First-principles data

rev-vdW-DF2 gives tetragonal BeCdGe₂As₄ (I4̄) (+2% uniaxial strain along [001]) a computed band gap Eg of 0.21 eV. DFT (r2SCAN) predicts that tetragonal zinc copper silicide (Zn₄CuSi) (P4/mmm) has a computed band gap Eg of 0.00 eV.